Compound  System  Theory  Remark  Result
SiFI3 adsorbed on C49 TiSi2(021) with Si termination (a < c < b setting)  -  RPBE//rev-vdW-DF2  the same calculation in rev-vdW-DF2 missed its lab check; some starts fell apart, so it may be short-lived  adsorbate binding energy (negative = attractive) 0.29 eV; formation energy referenced to gas-phase HF, SiH4, HI and H2 -2.52 eV
benzotriazole adsorbed on Si(100)-(2×1), with one H on each dimer atom  0.85 intact molecules per nm²  rev-vdW-DF2//r²SCAN+rVV10  not checked against measurements  electronic adsorption energy ΔE_ads, exothermic negative -0.40 eV
Zr(NEtMe)4 adsorbed on bare bixbyite Y2O3(111)  0.52 intact molecules per nm²  RPBE-D3//r²SCAN+rVV10  not checked against measurements  electronic adsorption energy ΔE_ads, exothermic negative -2.93 eV
Hacac on Mo(110)  Hacac: acetylacetone (enol)  RPBE//rev-vdW-DF2  the same calculation in rev-vdW-DF2 missed its lab check  adsorbate binding energy (negative = attractive) -0.62 eV; formation energy taking CH4(g), H2O(g) and H2(g) as reference states 5.49 eV